DFT results

optB86b-vdW predicts that BSCl (P3m1) has a magnetization M of 0.00 μB/atom.
r2SCAN gives Mg$_{2}$CoGe$_{6}$ (Cmce) a magnetization M of 0.00 μB/atom.
rev-vdW-DF2 predicts that Tl$_{2}$CaSe$_{2}$ (Ibam) has a magnetization M of 0.00 μB/atom.
r2SCAN predicts that Sc2MgCu2 (P4/mbm) has a magnetization M of 0.00 μB/atom.
r2SCAN predicts that AgOsO$_{3}$ (R-3c) has a magnetization M of 0.00 μB/atom.
HSE06 gives Pb$_{5}$O$_{8}$ (C2/m) a magnetization M of 0.00 μB/atom.
r2SCAN predicts that Ti$_{4}$Cd$_{2}$C$_{3}$ (P-3m1) has a magnetization M of 0.00 μB/atom.
r2SCAN+rVV10 predicts that sulvanite-type Cu$_{3}$NbS$_{4}$ has a magnetization M of 0.00 μB/atom.
revTPSS predicts that Ni$_{3}$B (Pnma) has a magnetization M of 0.00 μB/atom.
HSE06 predicts that SrLa$_{2}$Co$_{2}$ThO$_{8}$ (P4/mmm) has a magnetization M of 0.00 μB/atom.
r2SCAN predicts that TbRu2P2 (I4/mmm, #139) (remark: 4f moments left out) has a magnetization M of 0.00 μB/atom.
OFR2 predicts that Ti3NbMo2Ga5Ge7 (C2) has a magnetization M of 0.00 μB/atom.
r2SCAN gives Au$_{7}$Cd (I4/mmm) a magnetization M of 0.00 μB/atom.
r2SCAN+rVV10 gives TaHS2 (P63/mmc) a magnetization M of 0.00 μB/atom.
PBEsol predicts that CoGaAs (R-3m) has a magnetization M of 0.00 μB/atom.
r2SCAN gives Rb3W2O8 (P-1) a magnetization M of 0.00 μB/atom.
r2SCAN+rVV10 predicts that SrRh$_{2}$Bi$_{2}$ (P4/nmm) (remark: the magnetic order is undecided) has a magnetization M of 0.00 μB/atom.
r2SCAN+rVV10 gives Sn$_{2}$SeS (R3m) a magnetization M of 0.00 μB/atom.
r2SCAN predicts that LiMgScNb$_{6}$O$_{11}$ (P2$_{1}$/m) has a magnetization M of 0.00 μB/atom.
r2SCAN+U gives CaV$_{3}$O$_{4}$ (Pmma) a magnetization M of 0.00 μB/atom.
r2SCAN gives NaSr$_{3}$BiSe$_{2}$ (C2) a magnetization M of 0.00 μB/atom.
r2SCAN predicts that MnRh$_{2}$Ga$_{2}$Al$_{2}$ (R-3m) has a magnetization M of 0.00 μB/atom.
r2SCAN gives Ti$_{11}$Ge$_{4}$N$_{18}$ (C2/m) a magnetization M of 0.00 μB/atom.
r2SCAN gives MnRh$_{2}$Ga$_{3}$ (P-3m1) a magnetization M of 0.00 μB/atom.
PBEsol gives HfZn (Pm-3m) a magnetization M of 0.00 μB/atom.
r2SCAN+rVV10 gives Cs3GeTe3 (C2/c) a magnetization M of 0.00 μB/atom.
HSE06 gives MgRh2Ge2 (P-3m1) a magnetization M of 0.00 μB/atom.
r2SCAN predicts that W$_{8}$MoCd (C2/m) has a magnetization M of 0.00 μB/atom.
HSE06 gives In2AlBAs4 (I-4) a magnetization M of 0.00 μB/atom.
r2SCAN+rVV10 gives Li$_{2}$TeO$_{4}$ (P4$_{1}$22) a magnetization M of 0.00 μB/atom.
r2SCAN gives Li2CdSiO4 (I-42m) a magnetization M of 0.00 μB/atom.
r2SCAN predicts that Zr$_{5}$Ni$_{6}$Sn$_{5}$ (I-4m2) has a magnetization M of 0.00 μB/atom.